Simulation summary

RPBE predicts that an intact Al–O bond close to the Al₂SiO₅/GaN(0001) interface (1.1 Å into the amorphous Al2SiO5 from interface 2, the N face, (000-1), of GaN against Al2SiO5, total charge 0, reaction: Al-O + H2 → Al-H + H-O) (remark: one path at one site in one model; the bonds that change differ from those named; not checked against measurements) has a ΔE‡ (forward) of 1.14 eV.
HISS predicts that Si dangling bond with two Si and one O back bonds near the Si(001)/HfSiO₄ interface (0.7 Å into the Si from interface 1, the upper (001) face of Si against HfSiO4, total charge +1, reaction: Si-H + H on an anion → bare Si + H2) (remark: one path at one site in one model; the reactants have a lower arrangement; the same calculation in HSE06 missed its lab check) has a ΔE‡ (forward) of 0.71 eV and a ΔE_rxn of 0.60 eV.
RPBE predicts that a Si DB backed by three N atoms near the interface of Si₃N₄ with the polar faces of Al₀.₂₅Ga₀.₇₅N (1.0 Å into the amorphous Si3N4 from interface 2, the N face, (000-1), of Al0.25Ga0.75N against Si3N4, total charge 0, reaction: Si-H + NH3 → Si-NH2 + H2) (remark: one path at one site in one model; not checked against measurements) has a ΔE‡ (forward) of 1.81 eV, an activation energy for the reverse reaction, E_a,r of 1.18 eV and a ΔE_rxn of 0.63 eV.
HSE06 predicts that an As dangling bond (back-bonded to two Ga and one Al) near the Al₂O₃/As-terminated GaAs(001) interface (1.0 Å into the GaAs from interface 2, the lower As-terminated (001) face of GaAs against Al2O3, total charge 0, reaction: As-H + H′2 → As-H′ + HH′) (remark: one path at one site in one model; more than one step, with one saddle converged; not checked against measurements) has a ΔE‡ (forward) of 1.51 eV and an activation energy for the reverse reaction, E_a,r of 1.70 eV.
RPBE gives a Ge dangling bond (backed by two Si and one Ge) near the interface of SiO2 on relaxed Si0.25Ge0.75(001) (0.9 Å into the Si0.25Ge0.75 from interface 1, total charge 0, reaction: Ge-H + HF → Ge-F + H2) (remark: one path at one site in one model; an end point may not be fully relaxed; not checked against measurements) a ΔE‡ (forward) of 1.69 eV, an activation energy for the reverse reaction, E_a,r of 0.88 eV and a ΔE_rxn of 0.81 eV.
r²SCAN+rVV10 gives a gallium dangling bond back-bonded to three nitrogen atoms near the interface of SiO₂ with the (11̄00) surface of GaN (0.7 Å into the GaN from interface 2, total charge 0, reaction: Ga• + HF → Ga-F + H) (remark: one path at one site in one model; an end point may not be fully relaxed; more than one step, with one saddle converged; not checked against measurements) a ΔE‡ (forward) of 1.36 eV and an activation energy for the reverse reaction, E_a,r of 0.61 eV.
HSE06 predicts that an O vacancy near the interface of SiO₂ on the polar faces of 4H-SiC (5.6 Å into the amorphous SiO2 from interface 2, the C face, (000-1), of 4H-SiC against SiO2, total charge 0, reaction: Si-Si + a free H atom → Si• + H-Si, or a bridge of H) (remark: one path at one site in one model; not checked against measurements) has a ΔE‡ (forward) of 0.16 eV, an activation energy for the reverse reaction, E_a,r of 1.21 eV and a ΔE_rxn of -1.05 eV.
RPBE gives O vacancy in the vicinity of the a-SiO₂/a-HfO₂ interface (model no. 2) (5.3 Å into the amorphous SiO2 from interface 1, total charge 0, reaction: Si-Si + HF → Si-F + H-Si) (remark: one path at one site in one model; not checked against measurements) a ΔE‡ (forward) of 1.20 eV, an activation energy for the reverse reaction, E_a,r of 2.88 eV and a ΔE_rxn of -1.68 eV.
r²SCAN+rVV10 predicts that a vacant O site near the boundary between HfO₂/SiO₂ and a Si₀.₇₅Ge₀.₂₅(001) layer constrained to the in-plane Si lattice constant (2.6 Å into the amorphous SiO2 from interface 1, the upper (001) face of Si0.75Ge0.25 against SiO2, total charge 0, reaction: among the atoms of Si-Si + HF, a step that breaks F-H and forms Hf-O, O-Hf, Si-H and Si-F) (remark: one path at one site in one model; a more direct path may be much lower; the reactants have a lower arrangement; not checked against measurements) has a ΔE‡ (forward) of 0.72 eV.
r2SCAN gives a Ge dangling bond backed by two Si and one Ge near the interface of SiO₂ on relaxed Si₀.₅Ge₀.₅(001) (0.9 Å into the Si0.5Ge0.5 from interface 1, total charge 0, reaction: Ge-H + H2O → Ge-OH + H2) (remark: one path at one site in one model; not checked against measurements) a ΔE‡ (forward) of 2.20 eV, an activation energy for the reverse reaction, E_a,r of 0.89 eV and a ΔE_rxn of 1.31 eV.
r²SCAN+rVV10 predicts that a threefold-coordinated Ge atom with one dangling bond and three O neighbours, near the interface between GeO₂ and Ge(001) (3.7 Å into the amorphous GeO2 from interface 2, total charge 0, reaction: Ge-Cl + H2O → Ge-OH + HCl) (remark: one path at one site in one model; an end point may not be fully relaxed; not checked against measurements) has a ΔE‡ (forward) of 0.65 eV, an activation energy for the reverse reaction, E_a,r of 0.90 eV and a ΔE_rxn of -0.25 eV.
r²SCAN+rVV10 gives an O vacancy near the interface of amorphous SiO₂ on monolayer MoS₂ (8.0 Å into the amorphous SiO2 from interface 1, total charge 0, reaction: Si-Si + a free H atom → Si• + H-Si, or a bridge of H) (remark: one path at one site in one model; may include a change elsewhere in the stack; the start is hardly a minimum; not checked against measurements) a ΔE‡ (forward) of 0.01 eV and a ΔE_rxn of -1.61 eV.
HISS gives a Ga dangling bond (backed by three N) near the interface of SiO2 on the polar faces of Al0.25Ga0.75N (0.6 Å into the Al0.25Ga0.75N from interface 1, the metal face, (0001), of Al0.25Ga0.75N against SiO2, total charge 0, reaction: Ga-H → bare Ga + H on a nearby anion) (remark: one path at one site in one model; not checked against measurements) a ΔE‡ (forward) of 2.07 eV.
LC-ωPBE predicts that an As dangling bond (backed by one Al, one Ga and one In) near the interface of Al2O3 on As-terminated In0.5Ga0.5As(001) (1.0 Å into the In0.5Ga0.5As from interface 2, the lower As-terminated (001) face of In0.5Ga0.5As against Al2O3, total charge 0, reaction: As• + H2S → As-SH + H) (remark: one path at one site in one model; the released atom ends up bonded, not free; an end point may not be fully relaxed; more than one step, with one saddle converged; the path dips below its start; HSE06 and r2SCAN have different tops; no saddle lies above both ends; not checked against measurements) has a ΔE‡ (forward) of 0.00 eV.
LC-ωPBE gives a gallium dangling bond back-bonded to three arsenic atoms near the interface of HfO₂ with the (110) surface of GaAs (1.0 Å into the GaAs from interface 2, the lower (110) face of GaAs against HfO2, total charge 0, reaction: Ga• + H2O → Ga-OH + H) (remark: one path at one site in one model; the dangling bond's spin starts on another atom; the released atom ends up bonded, not free; the reactants have a lower arrangement; not checked against measurements) a ΔE‡ (forward) of 0.56 eV and a ΔE_rxn of -0.71 eV.
r2SCAN predicts that an O vacancy near the a-Al₂O₃/ZnO(112̄0) interface (3.8 Å into the ZnO from interface 1, total charge 0, reaction: the O vacancy + H2 → 2 H on its cations) (remark: one path at one site in one model; not checked against measurements) has a ΔE‡ (forward) of 0.24 eV, an activation energy for the reverse reaction, E_a,r of 1.56 eV and a ΔE_rxn of -1.31 eV.